Computed values

r2SCAN meta-GGA gives Zr5Au4Al (P4/mmm) a B0 of 120 GPa.